DFT results

With r2SCAN+rVV10, we obtain for the reaction B-O + CH3OH → B-OCH3 + H-O of one molecule with one B-O bond in BPSG with an atomic ratio B:P:Si = 3:2:14 (modeled as Si28B6P4O75) (local environment of one typical 1.36 Å bond: 3 O around the attacked B, 1 B and 1 Si around the departing O, with a 139° bond angle at the latter) (remark: not checked against measurements; the glass is a bond-switching model; other bonds change too) an energy of the molecule beside the bond before it reacts (relative to the free gas and the empty glass) of -0.51 eV.
With rev-vdW-DF2 on r2SCAN+rVV10 geometries, we obtain for the reaction Si-H + HBr → Si-Br + H2 of one molecule with one Si-H bond in hydrogenated amorphous silicon carbide (SiC:H) with 42% H (modelled as Si40C44H60) (at one 1.48 Å bond picked as typical, with the attacked Si bonded to 1 H, 1 C and 2 Si, and the leaving H to 1 Si) (remark: not checked against measurements; the glass is a bond-switching model; other bonds change too; the molecule is no longer intact at the start; includes a lasting rearrangement of the glass) an energy of the molecule beside the bond before it reacts (relative to the free gas and the empty glass) of -0.15 eV.
Calculations on the reaction Si-O + H2 → Si-H + H-O of one molecule with one Si-O bond in amorphous SiO2 of ordinary density, built by bond switching (at one 1.64 Å bond picked for a low product, with the attacked Si bonded to 4 O, and the leaving O to 2 Si at an angle of 143° to the bond) with r2SCAN on r2SCAN+rVV10 geometries (remark: not checked against measurements; the glass is a bond-switching model) yield an energy of the molecule beside the bond before it reacts (relative to the free gas and the empty glass) of -0.04 eV.
With r2SCAN on r2SCAN+rVV10 geometries, we obtain for the reaction Ge-Se + H2 → Ge-H + H-Se of one molecule with one Ge-Se bond in amorphous GeSe (at one 2.52 Å bond picked as typical, with the attacked Ge bonded to 3 Se, and the leaving Se to 2 Ge at an angle of 109° to the bond) (remark: not checked against measurements; a learned potential made the glass; includes a lasting rearrangement of the glass) an energy of the molecule beside the bond before it reacts (relative to the free gas and the empty glass) of 0.32 eV.
Calculations on the reaction Zr-O + NH3 → Zr-NH2 + H-O of one molecule with one Zr-O bond in amorphous phase of ZrSiO4 (for cleavage of one 1.93 Å bond chosen for its low transition- and final-state energies, with attack on Zr bound to 7 O and the leaving O bridging 2 Zr at 116°) with rev-vdW-DF2 on r2SCAN+rVV10 geometries (remark: not checked against measurements; a learned potential made the glass; other bonds change too; the search is unsure in glasses with a metal) yield an energy of the molecule beside the bond before it reacts (relative to the free gas and the empty glass) of -0.59 eV.
Calculations on the reaction Al-O + H2 → Al-H + H-O of one molecule with one Al-O bond in amorphous phase of Al3O3N (at one 1.78 Å bond picked for a low product, with the attacked Al bonded to 4 O and 1 N, and the leaving O to 3 Al at angles of 131° and 134° to the bond) with rev-vdW-DF2 on r2SCAN+rVV10 geometries (remark: not checked against measurements; a learned potential made the glass; the search is unsure in glasses with a metal) yield an energy of the molecule beside the bond before it reacts (relative to the free gas and the empty glass) of 0.78 eV.
Calculations on the reaction Zr-O + H2S → Zr-SH + H-O of one molecule with one Zr-O bond in amorphous phase of ZrO2 (single site chosen for a low-energy product: bond length 1.96 Å, Zr under attack with 6 O neighbors, departing O with 2 Zr neighbors and a bond angle of 146°) with r2SCAN+rVV10 (remark: not checked against measurements; a learned potential made the glass; other bonds change too; the search is unsure in glasses with a metal) yield an energy of the molecule beside the bond before it reacts (relative to the free gas and the empty glass) of 0.79 eV.
Calculations on the reaction Si-O + HF → Si-F + H-O of one molecule with one Si-O bond in amorphous Y2Si2O7 (at one 1.57 Å bond picked for a low transition state, with the attacked Si bonded to 4 O, and the leaving O to 1 Si and 2 Y at angles of 125° and 140° to the bond) with r2SCAN on r2SCAN+rVV10 geometries (remark: not checked against measurements; a learned potential made the glass; other bonds change too; the search is unsure in glasses with a metal) yield an energy of the molecule beside the bond before it reacts (relative to the free gas and the empty glass) of -0.08 eV.
Calculations on the reaction Se-Se + H2O → Se-OH + H-Se of one molecule with one Se-Se bond in amorphous As2Se3 (at one 2.31 Å bond picked as typical, with the attacked Se bonded to 1 Se and 1 As, and the leaving Se to 1 Se and 1 As at an angle of 103° to the bond) with rev-vdW-DF2 on r2SCAN+rVV10 geometries (remark: not checked against measurements; a learned potential made the glass) yield an energy of the molecule beside the bond before it reacts (relative to the free gas and the empty glass) of -0.49 eV.
With rev-vdW-DF2 on r2SCAN+rVV10 geometries, we obtain for the reaction Si-O + CH3OH → Si-OCH3 + H-O of one molecule with one Si-O bond in phosphosilicate glass (PSG) with P:Si = 1:8 (Si32P4O74 model) (attack on Si bonded to 4 O, cleaving one typical 1.62 Å bond to O that bridges 2 Si at 131°) (remark: not checked against measurements; the glass is a bond-switching model) an energy of the molecule beside the bond before it reacts (relative to the free gas and the empty glass) of -0.15 eV.
With rev-vdW-DF2 on r2SCAN+rVV10 geometries, we obtain for the reaction Ti-O + NH3 → Ti-NH2 + H-O of one molecule with one Ti-O bond in amorphous phase of SrTiO3 (at one 1.92 Å bond picked as typical, with the attacked Ti bonded to 5 O, and the leaving O to 3 Ti and 2 Sr at angles of 84°, 92°, 102° and 114° to the bond) (remark: not checked against measurements; a learned potential made the glass; other bonds change too; the search is unsure in glasses with a metal) an energy of the molecule beside the bond before it reacts (relative to the free gas and the empty glass) of 1.12 eV.
Calculations on the reaction Si-N + HBr → Si-Br + H-N of one molecule with one Si-N bond in amorphous SiOCN containing 11 atomic percent hydrogen (modeled as Si40O40N18C10H14) (one representative scissile bond of 1.73 Å making angles of 115° and 122° at N, first shells: 3 O and 1 N around the attacked Si, 3 Si around the leaving N) with r2SCAN on r2SCAN+rVV10 geometries (remark: not checked against measurements; the glass is a bond-switching model) yield an energy of the molecule beside the bond before it reacts (relative to the free gas and the empty glass) of -0.14 eV.
Calculations on the reaction Si-O + HCl → Si-Cl + H-O of one molecule with one Si-O bond in x = 1.75 composition of a-SiOₓ modeled by Si40O70 (at one 1.64 Å bond picked for a low product, with the attacked Si bonded to 3 O and 1 Si, and the leaving O to 2 Si at an angle of 139° to the bond) with r2SCAN+rVV10 (remark: not checked against measurements; the glass is a bond-switching model) yield an energy of the molecule beside the bond before it reacts (relative to the free gas and the empty glass) of 0.62 eV.
With r2SCAN on r2SCAN+rVV10 geometries, we obtain for the reaction S-S + HBr → S-Br + H-S of one molecule with one S-S bond in amorphous phase of GeS2 (at one 2.06 Å bond picked as typical, with the attacked S bonded to 2 S, and the leaving S to 1 S and 1 Ge at an angle of 96° to the bond) (remark: not checked against measurements; a learned potential made the glass) an energy of the molecule beside the bond before it reacts (relative to the free gas and the empty glass) of 0.21 eV.
With PBE0-D3(BJ) on r2SCAN+rVV10 geometries, we obtain for the reaction La-O + H2 → La-H + H-O of one molecule with one La-O bond in amorphous phase of LaAlO3 (single reaction site chosen for low E_product, 2.22 Å bond, first shell of attacked La: 6 O, of leaving O: 3 La, θ at O = 118° and 127° relative to the bond) (remark: not checked against measurements; a learned potential made the glass; the search is unsure in glasses with a metal) an energy of the molecule beside the bond before it reacts (relative to the free gas and the empty glass) of -0.01 eV.
Calculations on the reaction In-O + NH3 → In-NH2 + H-O of one molecule with one In-O bond in amorphous InGaZnO4 (at one 2.27 Å bond picked for a low product, with the attacked In bonded to 5 O, and the leaving O to 1 Ga, 2 Zn and 1 In at angles of 90°, 95° and 118° to the bond) with rev-vdW-DF2 on r2SCAN+rVV10 geometries (remark: not checked against measurements; a learned potential made the glass; other bonds change too; the search is unsure in glasses with a metal; includes a lasting rearrangement of the glass) yield an energy of the molecule beside the bond before it reacts (relative to the free gas and the empty glass) of 0.03 eV.
Calculations on the reaction Ge-O + NH3 → Ge-NH2 + H-O of one molecule with one Ge-O bond in amorphous phase of GeO2 (one scissile bond of 1.75 Å selected for a low-lying transition state, with 4 O around the target Ge and 2 Ge around the leaving O, whose other bond is at 160° to it) with PBE0-D3(BJ) on r2SCAN+rVV10 geometries (remark: not checked against measurements; a learned potential made the glass) yield an energy of the molecule beside the bond before it reacts (relative to the free gas and the empty glass) of -1.07 eV.
Calculations on the reaction Si-N + HCl → Si-Cl + H-N of one molecule with one Si-N bond in silicon-rich hydrogenated amorphous silicon nitride (SiN:H) with 13% H (modelled as Si52N56H16) (at one 1.75 Å bond picked as typical, with the attacked Si bonded to 1 H and 3 N, and the leaving N to 3 Si at angles of 108° and 133° to the bond) with rev-vdW-DF2 on r2SCAN+rVV10 geometries (remark: not checked against measurements; the glass is a bond-switching model) yield an energy of the molecule beside the bond before it reacts (relative to the free gas and the empty glass) of 1.12 eV.
Calculations on the reaction Si-C + HBr → Si-Br + H-C of one molecule with one Si-C bond in CH2-bridged OSG (SiCOH) with CH2 at 25% of the bridging sites (modeled as Si32C16O48H32) (for one 1.87 Å Si–C bond selected for low transition-state energy, attacked Si coordinated by 2 O and 2 C, leaving C by 2 H and 2 Si, at 108°, 108° and 120° to the breaking bond) with r2SCAN+rVV10 (remark: not checked against measurements; the glass is a bond-switching model) yield an energy of the molecule beside the bond before it reacts (relative to the free gas and the empty glass) of -0.17 eV.
With rev-vdW-DF2 on r2SCAN+rVV10 geometries, we obtain for the reaction Si-O + NH3 → Si-NH2 + H-O of one molecule with one Si-O bond in amorphous TiSi2O6 (at one 1.61 Å bond picked for a low product, with the attacked Si bonded to 4 O, and the leaving O to 1 Si and 1 Ti at an angle of 159° to the bond) (remark: not checked against measurements; a learned potential made the glass; other bonds change too; the search is unsure in glasses with a metal; includes a lasting rearrangement of the glass) an energy of the molecule beside the bond before it reacts (relative to the free gas and the empty glass) of -0.53 eV.
Calculations on the reaction Hf-O + NH3 → Hf-NH2 + H-O of one molecule with one Hf-O bond in amorphous HfAl2O5 (at one 2 Å bond picked as typical, with the attacked Hf bonded to 7 O, and the leaving O to 1 Al and 2 Hf at angles of 103° and 121° to the bond) with r2SCAN+rVV10 (remark: not checked against measurements; a learned potential made the glass; the search is unsure in glasses with a metal) yield an energy of the molecule beside the bond before it reacts (relative to the free gas and the empty glass) of 0.65 eV.
With r2SCAN on r2SCAN+rVV10 geometries, we obtain for the reaction Si-O + HBr → Si-Br + H-O of one molecule with one Si-O bond in SiO2 (amorphous, Si:OH = 6:1, model formula Si36O75H6) (single site chosen for a low-energy product: bond length 1.61 Å, Si under attack with 4 O neighbors, departing O with 2 Si neighbors and a bond angle of 141°) (remark: not checked against measurements; the glass is a bond-switching model) an energy of the molecule beside the bond before it reacts (relative to the free gas and the empty glass) of 0.17 eV.
With PBE0-D3(BJ) on r2SCAN+rVV10 geometries, we obtain for the reaction Si-CH3 + H2S → Si-SH + CH4 of one molecule with one Si-CH3 bond in porous OSG (SiCOH) with CH3/Si = 2/3 (Si27C18O45H54 cell) (for one representative 1.84 Å Si–C bond, attacked Si coordinated by 3 O and 1 C, leaving C by 3 H and 1 Si, at 110°, 111° and 111° to the breaking bond) (remark: not checked against measurements; the glass is a bond-switching model) an energy of the molecule beside the bond before it reacts (relative to the free gas and the empty glass) of -0.40 eV.
With rev-vdW-DF2 on r2SCAN+rVV10 geometries, we obtain for the reaction B-O + HCl → B-Cl + H-O of one molecule with one B-O bond in borosilicate glass with four B to 15 Si (modelled as Si30B8O72) (at one 1.37 Å bond picked for a low transition state, with the attacked B bonded to 3 O, and the leaving O to 1 B and 1 Si at an angle of 130° to the bond) (remark: not checked against measurements; the glass is a bond-switching model) an energy of the molecule beside the bond before it reacts (relative to the free gas and the empty glass) of -0.46 eV.